Crystal	System	Method	Remark	Result
amorphous HfO<sub>2</sub> surface with an OH density of 6.7 nm⁻²	reaction O-[C5H10F3Si]* + Hf(NMe2)4 → O-Hf(NMe2)3* + [C5H10F3Si]NMe2 (Hf(NMe2)4 = tetrakis(dimethylamido)hafnium) at a full inhibitor layer of (dimethylamino)dimethyl(3,3,3-trifluoropropyl)silane (bound by SiMe2(C2H4CF3)(NMe2) + H* → SiC5H10F3* + C2H7N; 1.7 per nm²), 1.19 nm² cell	ωB97M-V//r2SCAN+rVV10	not checked against measurements; one patch of a glass that a learned potential made; other bonds change too	energy change of reaction from isolated reactants to adsorbed products -0.91 eV; overall energy change of reaction from isolated reactants to isolated products -0.22 eV
clean copper (111) surface	triethylaluminium adsorbed on a full inhibitor layer of aniline (bound by aniline → C6H6N* + ½ H2; 5.4 per nm²), less one molecule per cell,, 1.48 nm² cell, gas at 10 Pa	transition-state theory on optB88-vdW//r2SCAN+rVV10	not checked against measurements; with estimated vibrations	log10 of the equilibrium site occupancy (fraction of sites) by the intact molecule at 250 °C, neglecting reactions -5.7
TiN(111), with a full layer of F in the places of the next N	reaction F* + HfCp(NMe2)3 → NMe2* + Hf(C5H5)F(NMe2)2 (HfCp(NMe2)3 = (cyclopentadienyl)tris(dimethylamido)hafnium), 0.93 nm² cell	r2SCAN+rVV10	this method missed its lab check on barriers; a lower path may exist; a structure isn't fully relaxed; crowded by its periodic images	ΔE‡ (from the adsorbed state) 2.31 eV; transition-state energy relative to the separated reactants 1.57 eV
bare W(110)	reaction Zr(NMe2)4 → C8H23N4Zr* + H* (by C-H scission; Zr(NMe2)4 = tetrakis(dimethylamido)zirconium) at a full inhibitor layer of butanethiol (bound by BuSH → C4H9S* + ½ H2; 6.1 per nm²), 1.48 nm² cell, gas at 10 Pa	transition-state theory on optB88-vdW//r2SCAN+rVV10	not checked against measurements; from a constrained structure, not a true saddle; with estimated vibrations	Arrhenius E<sub>a</sub> of the reaction from the adsorbed state at 250 °C 7.12 eV; log10 of the rate constant from the adsorbed state in s⁻¹ at 250 °C -60.7; log10 of the reaction probability at 250 °C -74.2
amorphous Si<sub>3</sub>N<sub>4</sub>, surface groups: 4.3 NH<sub>2</sub>/nm² + 4.3 NH/nm²	bis(ethylcyclopentadienyl)ruthenium adsorbed on a full inhibitor layer of octylphosphonic acid (bound by OctPO3H2 + NH2* → PC8H18O3* + NH3; 4.3 per nm²), less one molecule per cell,, 1.16 nm² cell	HSE06-D3(BJ)//r2SCAN+rVV10	not checked against measurements; one patch of a glass that a learned potential made; the reference layer relaxed to a lower form; the slab has a lower form	energy of molecular adsorption, with negative values meaning bound -0.62 eV
pristine NiSi(010) in the Pnma setting, where b is the smallest lattice parameter	reaction [C4H9S]* + Hf(NMe2)4 → NMe2* + [C4H9S]Hf(NMe2)3 (Hf(NMe2)4 = tetrakis(dimethylamido)hafnium) at a full inhibitor layer of butanethiol (bound by BuSH → C4H9S* + H*; 4.4 per nm²), 1.13 nm² cell	rev-vdW-DF2//r2SCAN+rVV10	not checked against measurements; crowded by its periodic images; from a constrained structure, not a true saddle; the slab has a lower form	ΔE‡ (from the adsorbed state) 4.48 eV
clean ruthenium (0001) surface	reaction imidazole → N2C3H3* + H* (by N-H scission), 1.01 nm² cell	optB88-vdW//r2SCAN+rVV10	r2SCAN+rVV10 missed its lab check on barriers	ΔE‡ (from the adsorbed state) 0.77 eV; transition-state energy relative to the separated reactants -0.79 eV
clean molybdenum (110) surface	reaction [C4H9S]* + InCp → C5H5* + [C4H9S]In (InCp = (cyclopentadienyl)indium) at a full inhibitor layer of butanethiol (bound by BuSH → C4H9S* + ½ H2; 5.9 per nm²), 1.54 nm² cell, gas at 10 Pa	transition-state theory on rev-vdW-DF2//r2SCAN+rVV10	not checked against measurements; a higher saddle may lie on the way; an unconfirmed saddle; the separated products may be too high; with estimated vibrations	log10 of the net rate per site in s⁻¹ at 150 °C, ignoring competing reactions -25.7; log10 of the net rate per site in s⁻¹ at 250 °C, ignoring competing reactions -20.9; log10 of the net rate per site in s⁻¹ at 350 °C, ignoring competing reactions -17.5